Calculated properties

Formula; Space group; Case; Method; Remark; Calculated band gap [eV]; lab value
Ni2MnTe3; P21/m, #11; -; r2SCAN meta-GGA; -; 0.00; -
Ca3GaN3; P63/m, #176; -; DD-r2SCANH with spin-orbit coupling; -; 2.27; -
PbYCuS3; Pnma, #62; -; HSE06 hybrid DFT; -; 2.49; -
Hf15VO32; Cm, #8; -; r2SCAN meta-GGA; -; 1.45; -
CdZn3Te4; P-43m, #215; -; G0W0 with spin-orbit coupling; -; 2.00; -
CdGa4As4S; I-4, #82; -; HSE06 hybrid DFT; -; 1.22; -
MgHfN2; I41/amd, #141; start: r²SCAN; GW (G0W0 from r2SCAN); -; 1.94; -
Ga2O3; Pbcn; -; HSE06 hybrid DFT; -; 4.33; Ga2O3 (monoclinic, C2/m): band gap 4.9 eV
LaBi3Ni4O12; P1, #1; -; r2SCANh; -; 1.56; -
TiNbAl6; P4/mmm, #123; -; r2SCAN meta-GGA; -; 0.00; -
zincblende GeSi; -; -; evGW0; -; 1.29; Si0.5Ge0.5 (alloy, amorphous): optical gap 1.45 eV (film, hydrogenated a-Si,Ge:H, about 50 at.% Ge, glow discharge, Tauc plot)
alpha-SrSiO3; -; -; HSE06 hybrid DFT; -; 6.42; -
Gd12Ta3NbO28; C2/m, #12; -; HSE06 hybrid DFT; -; 4.51; -
La5AgSe8; I-4, #82; -; HSE06 hybrid DFT; -; 2.15; -
GeSb12O20; I23; -; r2SCAN meta-GGA; -; 2.70; -
Ge3Si; P-4m2, #115; -; HSE06 hybrid DFT; -; 0.91; -
spinel MgRh2O4; -; -; TASK; -; 1.83; -
SrNdMgTaO6; Pc, #7; -; HSE06 hybrid DFT; 4f levels left out; 5.96; -
NiCr2S4; C2/m, #12; -; HSE06 hybrid DFT; -; 1.59; -
Tl4TeSe5; P-1, #2; -; r2SCAN+rVV10; -; 0.70; -
PtGeSe; Pca21; -; HSE06+D3; -; 1.09; -
cubic ZnTe; -; -; DD-r2SCANH with spin-orbit coupling; -; 2.20; band gap 2.26 eV (298 K)
LaSiBr; P-3m1, #164; -; HSE06 hybrid DFT; -; 0.00; -
K2Al2Sb2O7; P-3m1, #164; -; HSE06 hybrid DFT; -; 4.52; -